Computed values

Within GGA-PBEsol, PbCuAg<sub>2</sub>Te<sub>4</sub> (space group #121) is found to have a volume per atom of 30.7 A^3/atom.
Within LDA, LiK<sub>2</sub>Sb (space group #216) is found to have a directionally averaged hole effective mass (harmonic mean) of 0.354 mₑ.
Within SG4, CuSr<sub>2</sub>LiO<sub>4</sub> (space group #123) (on the lattice of LiSr2AgO4) (remark: doubtful: the gap is so narrow that the bands may be crossed or inverted) is found to have a calculated lowest direct bandgap of 0.518 eV.
Al<sub>2</sub>Sr<sub>3</sub>As<sub>4</sub> (space group #15) (+1.5% biaxial strain in the (100) plane, other dimensions held) was studied in GGA-PBEsol (remark: without LO-TO splitting), where its highest-frequency Γ mode without LO–TO splitting equals 333 cm^-1.